## amorphous In-Ga oxide (In:Ga = 1:5), Ga atom (bonded to 4 O; 2.64 Å from the defect) at interstitial H (charge -1; as a hydroxyl; nearest metals Ga at 2.5 Å, Ga at 2.5 Å, Ga at 2.6 Å, Ga at 2.6 Å and Ga at 3.0 Å)
LAK on r2SCAN geometries results
remark: such values missed their lab check; a learned potential made the glass; metals trap two of the electrons, and in HSE06 such forms are almost never as stable as charge +1
quadrupole coupling C_Q of ⁷¹Ga: -13.7 MHz

## a-InGaZnO4 at a low density of 5.24 g/cm³, Ga atom (bonded to 5 O; to 4 O without the defect; 2.76 Å from the defect) at an O vacancy holding one H (charge -1; as H on metal; the missing O was bonded to 2 In and 1 Zn; nearest metals In at 1.5 Å, In at 1.8 Å, Zn at 2.1 Å, Ga at 3.3 Å and Zn at 3.5 Å)
LAK on r2SCAN geometries results
remark: such values missed their lab check; a learned potential made the glass; it may ionize in a larger cell; metals trap two of the electrons, and in HSE06 such forms are almost never as stable as charge +1
quadrupole coupling C_Q of ⁷¹Ga: -22.1 MHz

## Ga-Zn-O in the amorphous phase (Ga:Zn at. ratio 2:1), Ga atom (bonded to 4 O; 3.82 Å from the defect) at an O vacancy (charge +2; the missing O was bonded to 2 Ga and 1 Zn; nearest metals Zn at 2.2 Å, Ga at 2.7 Å, Ga at 3.3 Å, Ga at 3.5 Å and Zn at 3.5 Å)
DFT (r2SCAN) results
remark: such values missed their lab check; a learned potential made the glass
quadrupole coupling C_Q of ⁷¹Ga: -10.7 MHz
field-gradient asymmetry η: 0.86

## amorphous Ga-Zn oxide (Ga:Zn = 5:1), Ga atom (bonded to 4 O; 3.80 Å from the defect) at an O vacancy holding two H (charge +2; as one H on metal and a hydroxyl; the missing O was bonded to 3 Ga; nearest metals Ga at 1.9 Å, Ga at 2.0 Å, Ga at 2.1 Å, Zn at 3.0 Å and Ga at 3.1 Å)
DFT (r2SCAN) results
remark: such values missed their lab check; a learned potential made the glass
quadrupole coupling C_Q of ⁷¹Ga: 14.4 MHz
field-gradient asymmetry η: 0.54

## amorphous Ga-Zn oxide (Ga:Zn = 1:1), Ga atom (bonded to 5 O; 2.57 Å from the defect) at interstitial H (charge +1; as a hydroxyl; nearest metals Zn at 2.3 Å, Ga at 2.6 Å, Ga at 2.6 Å, Zn at 2.6 Å and Zn at 2.7 Å)
HSE06 on r2SCAN geometries results
remark: such values missed their lab check; a learned potential made the glass
quadrupole coupling C_Q of ⁷¹Ga: 14.5 MHz

## In-Ga-O in the amorphous phase (In:Ga at. ratio 2:1), Ga atom (bonded to 5 O at 1.89 to 1.98 Å), undefected host, quenched structure no. 8
LAK on r2SCAN geometries results
remark: such values missed their lab check; a learned potential made the glass
quadrupole coupling C_Q of ⁷¹Ga: -10.7 MHz

## In-Ga-O in the amorphous phase (In:Ga at. ratio 3:1), Ga atom (neighbours O at 1.83, 1.91, 1.93, 1.96 and 2.16 Å; nearest metal In at 3.13 Å; 2.69 Å from the defect) at interstitial H (charge +1; as a hydroxyl; nearest metals In at 2.6 Å, Ga at 2.6 Å, Ga at 2.7 Å, In at 2.9 Å and In at 2.9 Å)
HSE06 on r2SCAN geometries results
remark: such values missed their lab check; a learned potential made the glass
quadrupole coupling C_Q of ⁷¹Ga: 16.6 MHz
field-gradient asymmetry η: 0.30

## Ga-Zn-O in the amorphous phase (Ga:Zn at. ratio 1:2), Ga atom (bonded to 4 O; 3.03 Å from the defect) at an O vacancy holding one H (charge -1; as H on metal; the missing O was bonded to 1 Ga and 3 Zn; nearest metals Ga at 1.7 Å, Zn at 1.9 Å, Zn at 2.1 Å, Zn at 2.3 Å and Ga at 3.5 Å)
LAK on r2SCAN geometries results
remark: such values missed their lab check; a learned potential made the glass; metals trap two of the electrons, and in HSE06 such forms are almost never as stable as charge +1
quadrupole coupling C_Q of ⁷¹Ga: -17.4 MHz

## a-In–Ga–Zn–O with cation ratio In:Ga:Zn = 1:3:2, Ga atom (neighbours O at 1.85, 1.85, 1.85 and 1.87 Å; nearest metal Zn at 3.10 Å; 3.13 Å from the defect) at interstitial H (charge +1; as a hydroxyl; nearest metals Ga at 2.4 Å, Zn at 2.6 Å, In at 3.0 Å, Ga at 3.1 Å and Zn at 3.3 Å)
HSE06 on r2SCAN geometries results
remark: such values missed their lab check; a learned potential made the glass
quadrupole coupling C_Q of ⁷¹Ga: 10.6 MHz
field-gradient asymmetry η: 0.48

## In-Ga-O in the amorphous phase (In:Ga at. ratio 1:2), Ga atom (bonded to 4 O; 3.58 Å from the defect) at an O vacancy with one H 4.3 Å away (charge +1; as H on metal; the missing O was bonded to 1 In and 2 Ga; the metals nearest to the vacant site are Ga at 1.9 Å, In at 2.0 Å, Ga at 2.3 Å, In at 2.9 Å and Ga at 3.5 Å)
LAK on r2SCAN geometries results
remark: such values missed their lab check; a learned potential made the glass
quadrupole coupling C_Q of ⁷¹Ga: -20.0 MHz

## a-In–Ga–Zn–O with cation ratio In:Ga:Zn = 1:4:1, Ga atom (bonded to 4 O; 3.92 Å from the defect) at an O vacancy holding one H (charge +1; as H on metal; the missing O was bonded to 2 Ga and 1 Zn; nearest metals Ga at 1.9 Å, Ga at 1.9 Å, Zn at 2.3 Å, Zn at 3.6 Å and Zn at 3.7 Å)
DFT (r2SCAN) results
remark: such values missed their lab check; a learned potential made the glass; the sign means little, as η is near 1
quadrupole coupling C_Q of ⁷¹Ga: -24.8 MHz
field-gradient asymmetry η: 0.95

## amorphous Ga2O3, Ga atom (bonded to 5 O; 3.50 Å from the defect) at an O vacancy holding two H (charge +2; as one H on metal and a hydroxyl; the missing O was bonded to 3 Ga; nearest metals Ga at 1.7 Å, Ga at 2.1 Å, Ga at 2.9 Å, Ga at 3.3 Å and Ga at 3.4 Å)
HSE06 on r2SCAN geometries results
remark: such values missed their lab check; a learned potential made the glass
quadrupole coupling C_Q of ⁷¹Ga: 8.8 MHz

## a-In–Ga–Zn–O with cation ratio In:Ga:Zn = 2:1:2, Ga atom (bonded to 4 O; 3.52 Å from the defect) at an O vacancy holding two H (charge +2; as one H on metal and a hydroxyl; the missing O was bonded to 2 In and 1 Zn; nearest metals In at 1.8 Å, Zn at 2.5 Å, Zn at 2.7 Å, In at 2.8 Å and Zn at 3.2 Å)
LAK on r2SCAN geometries results
remark: such values missed their lab check; a learned potential made the glass; the structure isn't a minimum in HSE06; includes a lasting rearrangement of the glass
quadrupole coupling C_Q of ⁷¹Ga: 14.7 MHz

## amorphous In-Ga oxide (In:Ga = 1:1), Ga atom (with a share of the trapped electrons; neighbours O at 1.85 and 1.88 Å; H at 1.60 Å; nearest metal In at 2.57 Å; 1.27 Å from the defect) at an O vacancy with one H 2.4 Å away (charge -1; as H on metal; the missing O was bonded to 1 In and 2 Ga; the metals nearest to the vacant site are Ga at 1.3 Å, In at 1.9 Å, Ga at 2.2 Å, Ga at 3.6 Å and In at 3.6 Å)
LAK on r2SCAN geometries results
remark: such values missed their lab check; a learned potential made the glass; metals trap two of the electrons, and in HSE06 such forms are almost never as stable as charge +1; the sign means little, as η is near 1
quadrupole coupling C_Q of ⁷¹Ga: -16.6 MHz
field-gradient asymmetry η: 0.86

## amorphous Ga-Zn oxide (Ga:Zn = 1:5), Ga atom (bonded to 4 O; 3.69 Å from the defect) at an O vacancy (charge 0; the missing O was bonded to 1 Ga and 3 Zn; nearest metals Ga at 1.6 Å, Zn at 1.7 Å, Zn at 2.6 Å, Zn at 2.8 Å and Ga at 3.2 Å)
LAK on r2SCAN geometries results
remark: such values missed their lab check; a learned potential made the glass
quadrupole coupling C_Q of ⁷¹Ga: -12.6 MHz

## a-In–Ga–Zn–O with cation ratio In:Ga:Zn = 2:3:1, Ga atom (bonded to 4 O at 1.82 to 1.97 Å), undefected host, quenched structure no. 6
r2SCAN with semicore states results
remark: such values missed their lab check; a learned potential made the glass
quadrupole coupling C_Q of ⁷¹Ga: 28.4 MHz

## amorphous In-Ga-Zn oxide (In:Ga:Zn = 10:1:1), Ga atom (bonded to 4 O at 1.84 to 1.91 Å), defect-free, quenched sample 7
r2SCAN with semicore states results
remark: such values missed their lab check; a learned potential made the glass; the sign means little, as η is near 1
quadrupole coupling C_Q of ⁷¹Ga: -13.9 MHz